Calculated properties

According to r2SCAN ΔSCF on r2SCAN+rVV10 geometries, a C atom (in C2H5; bonded to 2 H and C, and to Si of the surface) of reacted ZnEt2 (split into C2H5Zn (on N) and C2H5 (on Si)) on bare (10-10)-oriented β-Si$_3$N$_4$ surface (0.76 nm⁻² coverage) (remark: not checked against measurements; other products may be lower) has a core-level binding-energy shift of C 1s with respect to C bonded to 2 H, C and Zn in ZnEt2 vapor of 0.42 eV, an initial-state part of the C 1s binding-energy shift relative to C bonded to 2 H, C and Zn in gaseous diethylzinc of 1.20 eV and a final-state (screening) part of the C 1s shift (relative to C bonded to 2 H, C and Zn in gaseous ZnEt2) of -0.78 eV.
At the PBEsol ΔSCF on r2SCAN+rVV10 geometries level, a C atom (bonded to 3 H and O; one of 4 alike) of intact adsorbed Hf(OMe)4 on monoclinic ZrO$_2$(-111) hydroxylated to 4.5 bridged OH groups/nm² (0.75 nm⁻² coverage) (remark: not checked against measurements; a bond of the surface opens) shows a C 1s XPS chemical shift from C bound to 3 H and one O in gas-phase hafnium(IV) methoxide of -0.70 eV.
At the PBEsol ΔSCF on r2SCAN+rVV10 geometries level, a C atom (bonded to 3 H and Si; C-Si 1.86 Å; one of 2 alike) of intact adsorbed SiMe3(NEt2) on 0.25 ML O(hcp)/Ru(0001)-(2×2) (0.99 nm⁻² coverage) (remark: not checked against measurements; the hole is probably overscreened in this small cell) shows a core-level C 1s binding-energy shift (relative to C bonded to 3 H and Si in gaseous SiMe3(NEt2), after adding the adsorbate-free surface's work function) of -0.09 eV.
At the RPBE ΔSCF on r2SCAN+rVV10 geometries level, a C atom (in C6H14N; bonded to 3 H and C; one of 4 alike) of the adsorbed product of the step SiH3(NiPr2) → SiH3* + NiPr2* on W(110) (clean surface) (0.88 nm⁻² coverage) (remark: not checked against measurements; the product may have lower forms) shows a vacuum-referenced C 1s binding-energy shift (work function of the adsorbate-free surface added) vs. gas-phase SiH$_3$(NiPr$_2$) (C bonded to 3 H and C) of -1.03 eV.
At the r2SCAN ΔSCF on r2SCAN+rVV10 geometries level, a C atom (bonded to H, 2 C and Sc; C-C 1.41 Å, C-Sc 2.49 Å; one of 10 alike) of intact adsorbed ScCp3 on α-cristobalite SiO2(101) with 4.9 single silanols per nm² (coverage 0.61 per nm²) (remark: not checked against measurements; partly dissociated, with a bond stretched by over 18%) shows a core-level C 1s binding-energy shift (relative to C bonded to H, 2 C and Sc in gaseous ScCp3) of -0.29 eV and an initial-state part of the C 1s shift (relative to C bonded to H, 2 C and Sc in gaseous ScCp3) of 0.19 eV.
At the PBEsol ΔSCF on r2SCAN+rVV10 geometries level, a C atom (in C11H10Co2O5; bonded to O and Co, and to Ir of the surface; one of 2 alike) of the adsorbed product of the step CCTBA → CO* + C11H10Co2O5* (CCTBA dissociates at its Co-C bond) on Ir(111) (clean surface) (0.98 nm⁻² coverage) (remark: not checked against measurements; the product may have lower forms) shows a core-level C 1s binding-energy shift (relative to C bonded to O and Co in gaseous CCTBA, a mean over 6 such atoms, after adding the adsorbate-free surface's work function) of -1.89 eV.
At the PBEsol ΔSCF on r2SCAN+rVV10 geometries level, a C atom (bonded to H and 2 C, and to Mo of the surface; C-C 1.43 to 1.45 Å, C-surface Mo 2.20 Å; one of 2 alike) of intact adsorbed pyridine on Mo(110) (clean surface) (0.89 nm⁻² coverage) (remark: not checked against measurements) shows a core-level C 1s binding-energy shift (relative to C bonded to H and 2 C in gaseous pyridine, the lower in binding energy of 2 such, after adding the adsorbate-free surface's work function) of -1.98 eV.
At the r2SCAN ΔSCF on r2SCAN+rVV10 geometries level, a C atom (bonded to 2 H, O and C; one of 4 alike) of intact adsorbed Si(OEt)4 on bare Pnma-NiSi(010) (shortest cell edge along b) (0.44 nm⁻² coverage) (remark: not checked against measurements; the thin slab distorts; the surface is metastable, as it has a lower form) shows a core-level C 1s binding-energy shift (relative to C bonded to 2 H, O and C in gaseous Si(OEt)4, after adding the adsorbate-free surface's work function) of 0.08 eV, an initial-state part of the C 1s shift (relative to C bonded to 2 H, O and C in gaseous Si(OEt)4, after adding the adsorbate-free surface's work function) of 2.01 eV and a final-state (screening) part of the C 1s shift (relative to C bonded to 2 H, O and C in gaseous Si(OEt)4, after adding the adsorbate-free surface's work function) of -1.93 eV.
At the PBEsol ΔSCF on r2SCAN geometries level, Ti on Si's site next to a vacancy of C in 4H-SiC [P63mc] (4H polytype, charge +2, on the C site with 4 Si at 1.88 to 1.90 Å and the Si site with 4 C at 1.88 to 1.89 Å, atom: C with 3 Si at 1.88 Å and 1 Ti at 2.00 Å, 2.0 Å from the defect) (remark: such values missed their lab check) shows a C 1s core-level shift relative to the same site in the perfect crystal of 0.44 eV and a C 1s binding energy minus its site-averaged value in the defect-free lattice of 0.41 eV.
At the HSE06 ΔSCF on r2SCAN+rVV10 geometries level, a C atom (in C2H5; bonded to 3 H and C) of reacted ZnEt2 (split into C2H5Zn (on Ge and O) and C2H5 (on Si)) on Si0.5Ge0.5(100), with OH on each dimer's Si and H on its Ge, on alternate sides of the row (coverage 0.82 per nm²) (remark: not checked against measurements; one random arrangement of the alloy; other products may be lower) shows a C 1s binding energy shift vs. C bonded to 3 H and C in gas-phase DEZ of -1.29 eV.
According to RPBE ΔSCF on r2SCAN+rVV10 geometries, a C atom (in C5MoO5; bonded to O and Mo, and to Pt of the surface; one of 3 alike) of reacted Mo(CO)6 (split into C5MoO5 (on Pt) and CO (on Pt)) on Pt(111) (clean surface) (0.94 nm⁻² coverage) (remark: not checked against measurements; other products may be lower) has a C 1s core-level shift (work function of the adsorbate-free surface added) with respect to C bound to O and Mo in gaseous molybdenum hexacarbonyl of -2.32 eV.
At the all-electron r2SCAN ΔSCF on r2SCAN+rVV10 geometries level, a C atom (bonded to 2 N and C) of gaseous N,N'-dimethylacetamidine (HMe-amd) (isolated molecule) shows a shift in C 1s core ionisation energy relative to carbon attached to 4 H in CH$_4$ gas of 1.20 eV.
At the HSE06 ΔSCF on r2SCAN+rVV10 geometries level, a C atom (in C4F5; bonded to 2 C, and to O of the surface) of reacted hexafluorobutadiene (split into C4F5 (on Hf and O) and F (on Hf)) on surface-fluorinated monoclinic HfO$_2$(001) bearing 7.6 bridging fluorine atoms per square nanometer (0.95 nm⁻² coverage) (remark: not checked against measurements; one of several forms of this termination; the surface is metastable, as it has a lower form; other products may be lower) shows a C 1s binding energy shift with respect to C bonded to 2 C and F in the free C$_4$F$_6$ molecule of -1.46 eV.
At the HSE06 ΔSCF on r2SCAN+rVV10 geometries level, a C atom (bonded to 2 H, C and Zn, and to Al of the surface; C-C 1.57 Å, C-Zn 1.96 Å, C-surface Al 2.20 Å) of intact adsorbed ZnEt2 on AlN(0001), with three F for every four top Al atoms (coverage 1.00 per nm²) (remark: not checked against measurements; the slab has an unscreened polarization field; at best metastable, as a reacted form is lower; a bond of the surface opens) shows a core-level binding-energy shift of C 1s with respect to C bonded to 2 H, C and Zn in ZnEt2 vapor of 0.86 eV.
According to PBEsol ΔSCF on r2SCAN+rVV10 geometries, a C atom (bonded to 2 H, N and C) of intact adsorbed EtNH2 on clean NiAl(110) slab (1.08 nm⁻² coverage) (remark: not checked against measurements; the hole is probably overscreened in this small cell) has a core-level C 1s binding-energy shift (relative to C bonded to 2 H, N and C in gaseous EtNH2, after adding the adsorbate-free surface's work function) of -0.49 eV.
At the PBEsol ΔSCF on r2SCAN+rVV10 geometries level, a C atom (in C5H7O2; bonded to 3 H and C; one of 2 alike) of reacted acetylacetone (enol) (split into C5H7O2 (on Ga) and H (on O)) on bare β-Ga2O3(010) (coverage 0.73 per nm²) (remark: not checked against measurements; the surface is metastable, as it has a lower form; other products may be lower) shows a core-level shift of C 1s with respect to the C bonded to 3 H and C in gaseous acetylacetone, averaged over 2 such atoms of -0.04 eV.
According to r2SCAN ΔSCF on r2SCAN+rVV10 geometries, a C atom (bonded to H, 2 C and Mg; C-C 1.42 Å, C-Mg 2.33 Å; one of 5 alike) of intact adsorbed MgCp2 on clean (100) surface of germanium with p(2×2) ordering of buckled dimers (0.78 nm⁻² coverage) (remark: not checked against measurements; partly dissociated, with a bond stretched by over 18%) has a ΔBE(C 1s) vs. C bonded to H, 2 C and Mg in MgCp2(g) of -0.73 eV, an initial-state term of the C 1s core-level shift versus C with H, 2 C and Mg neighbours in MgCp2 vapour of 0.58 eV and a final-state part of the C 1s XPS binding-energy shift relative to C bonded to H, 2 C and Mg in isolated MgCp2 of -1.31 eV.
According to RPBE ΔSCF on r2SCAN+rVV10 geometries, a C atom (bonded to 2 H and O, and to Si of the surface) of intact adsorbed HCHO on bare (001) surface of C54-TiSi$_2$ (0.64 nm⁻² coverage) (remark: not checked against measurements; the thin slab distorts; the surface is metastable, as it has a lower form) has a ΔBE(C 1s) vs. C bonded to 2 H and O in HCHO(g) (adsorbate-free surface work function added) of -5.24 eV.
According to RPBE ΔSCF on r2SCAN+rVV10 geometries, a C atom (bonded to H and 2 C, and to 2 Pd of the surface) of intact adsorbed Ru(EtCp)2 on Pd(111) (clean surface) (0.95 nm⁻² coverage) (remark: not checked against measurements; partly dissociated, with a bond stretched by over 18%) has a C 1s core-level shift (CLS), vacuum-aligned by adding the adsorbate-free surface's work function, referenced to C bonded to H, 2 C and Ru in an isolated Ru(EtCp)2 molecule (heavy-neighbour distances 1.43, 1.43 and 2.18 Å) of -0.50 eV.
At the HSE06 ΔSCF level, a C atom (bonded to 4 Si at 1.86 to 1.91 Å; 2.2 Å from the defect's centre; 3.9 Å into the 4H-SiC from the interface at the Si face (0001) of 4H-SiC) at interstitial H (charge -1; 5.2 Å into the 4H-SiC from the interface at the Si face (0001) of 4H-SiC) in a stack of 4H-SiC(0001)/Al$_2$O$_3$ interface structure (remark: atoms' shifts narrowly missed their lab check; one small model of the interface) shows a shift in the carbon 1s core-electron binding energy from its mean inside the pristine 4H-SiC of -0.60 eV.
At the PBEsol ΔSCF on r2SCAN+rVV10 geometries level, a C atom (bonded to H and 2 C) of intact adsorbed hexafluoroacetylacetone (enol) on clean In$_{0.5}$Ga$_{0.5}$As(110) slab (0.69 nm⁻² coverage) (remark: not checked against measurements; the alloy is an ordered stand-in) shows a ΔE$_B$(C 1s) relative to C bound to H and 2 C in gaseous H(hfac) of -2.63 eV.
According to r2SCAN ΔSCF on r2SCAN+rVV10 geometries, a C atom (in C10H14IrO4; bonded to H and 2 C; C-C 1.40 to 1.42 Å) of the adsorbed product of the step O-H* + Ir(acac)3 → O-Ir(acac)2* + Hacac on hydroxylated α-Al$_2$O$_3$ (0001) facet with bridge-bonded OH at a surface concentration of 15.3/nm² (0.73 nm⁻² coverage) (remark: not checked against measurements; the product may have lower forms) has a core-level C 1s binding-energy shift (relative to C bonded to H and 2 C in gaseous Ir(acac)3) of -1.61 eV, an initial-state part of the C 1s shift (relative to C bonded to H and 2 C in gaseous Ir(acac)3) of -0.98 eV and a final-state (screening) part of the C 1s shift (relative to C bonded to H and 2 C in gaseous Ir(acac)3) of -0.63 eV.
According to r2SCAN ΔSCF on r2SCAN+rVV10 geometries, a C atom (bonded to F and 2 C; one of 2 alike) of intact adsorbed hexafluorobutadiene on bare GaAs(110) (coverage 0.74 per nm²) (remark: not checked against measurements; less sure, as electrons probably drifted into a level that the hole pulls down) has a C 1s binding energy shift with respect to C bonded to 2 C and F in the free C$_4$F$_6$ molecule of -2.29 eV and a final-state (screening) part of the C 1s shift (relative to C bonded to 2 C and F in gaseous C4F6) of -2.08 eV.
According to HSE06 ΔSCF on r2SCAN+rVV10 geometries, a C atom (in C9H21O3Ti; bonded to 3 H and C; one of 6 alike) of the adsorbed product of the step O-H* + Ti(OiPr)4 → O-Ti(OiPr)3* + iPrOH on hydroxylated anatase TiO$_2$ (001) facet with 4.7 singly coordinated OH groups per nm² (0.78 nm⁻² coverage) (remark: not checked against measurements; the real surface's full reconstruction is left out; the product may have lower forms) has a core-level C 1s binding-energy shift (relative to C bonded to 3 H and C in gaseous Ti(OiPr)4) of -0.39 eV.
According to r2SCAN ΔSCF on r2SCAN+rVV10 geometries, a C atom (bonded to 3 H and N; one of 2 alike) of intact adsorbed SiH3(NMe2) on clean MgO(100) slab (0.71 nm⁻² coverage) (remark: not checked against measurements) has a core-level C 1s binding-energy shift (relative to C bonded to 3 H and N in gaseous SiH3(NMe2)) of -1.53 eV, an initial-state part of the C 1s shift (relative to C bonded to 3 H and N in gaseous SiH3(NMe2)) of -0.47 eV and a final-state (screening) part of the C 1s shift (relative to C bonded to 3 H and N in gaseous SiH3(NMe2)) of -1.06 eV.
According to HSE06 ΔSCF on r2SCAN+rVV10 geometries, a C atom (in C8H18N2Ni; bonded to H, N and 2 C; one of 2 alike) of the adsorbed product of the step Si-H* + Ni(iPr-amd)2 → Si-Ni(iPr-amd)* + HiPr-amd (iPr-amd = N,N'-diisopropylacetamidinato) on Si(100)-(2×1), with one H on each dimer atom (coverage 0.85 per nm²) (remark: not checked against measurements; the product may have lower forms) has a shift in C 1s core ionisation energy relative to carbon attached to 4 H in CH$_4$ gas of -0.25 eV.
At the RPBE ΔSCF on r2SCAN+rVV10 geometries level, a C atom (bonded to 3 H and C; one of 6 alike) of intact adsorbed W(NtBu)2(NMe2)2 on Cu(111) (clean surface) (0.67 nm⁻² coverage) (remark: not checked against measurements; the hole is probably overscreened in this small cell; a charge-transfer final state, so the main line may lie higher) shows a core-level C 1s binding-energy shift (relative to C bonded to 3 H and C in gaseous W(NtBu)2(NMe2)2, after adding the adsorbate-free surface's work function) of 0.06 eV.
At the RPBE ΔSCF on r2SCAN+rVV10 geometries level, a C atom (bonded to 3 H and Pt; one of 2 alike) of intact adsorbed Pt(MeCp)Me3 on Rh(111) (clean surface) (1.01 nm⁻² coverage) (remark: not checked against measurements; partly dissociated, with a bond stretched by over 18%) shows a C 1s XPS chemical shift vs. C bonded to 3 H and Pt in gas-phase (MeCp)PtMe3 (adsorbate-free surface work function added) of -1.07 eV.
At the RPBE ΔSCF on r2SCAN+rVV10 geometries level, a C atom (bonded to 3 H and C; one of 4 alike) of intact adsorbed SiH2(NEt2)2 on bare cubic TaN(100), distorted (coverage 0.65 per nm²) (remark: not checked against measurements; the thin slab distorts; the surface is metastable, as it has a lower form; the slab is probably too thin, so it may be 0.4 eV off; the hole is probably overscreened in this small cell) shows a core-level C 1s binding-energy shift (relative to C bonded to 3 H and C in gaseous SiH2(NEt2)2, after adding the adsorbate-free surface's work function) of -0.68 eV.
At the HSE06 ΔSCF level, a C atom (bonded to 2 H at 1.08 to 1.10 Å and 2 Si at 1.94 to 1.98 Å; bonded to the added H; 0.7 Å into the amorphous SiO2 from the interface at the Si face (0001) of 4H-SiC) at interstitial H (charge 0; spin moment 1 μB; 1.1 Å into the amorphous SiO2 from the interface at the Si face (0001) of 4H-SiC) in a stack of nitrided SiO$_2$ on the 4H-SiC{0001} faces (remark: atoms' shifts narrowly missed their lab check; one small model of the interface; the mean of any spin-split line; includes this model's interface dipole) shows a shift in the carbon 1s core-electron binding energy from its mean inside the pristine 4H-SiC of 0.11 eV.
At the CCSD(T) with a fixed core hole on r2SCAN+rVV10 geometries level, a C atom (bonded to H, N and C; one of 2 alike) of gaseous pyridine (isolated molecule) shows a shift in C 1s core ionisation energy relative to carbon attached to 4 H in CH$_4$ gas of 0.57 eV.